Calculated properties

[rev-vdW-DF2] strontium lead oxide Sr5Pb3O8 (Imm2) (remark: doubtful: the cell and its end members may not have kept one structure): energy relative to the composition-weighted average of PbO and SrO in their Pbcm forms = 9.244 meV atom⁻¹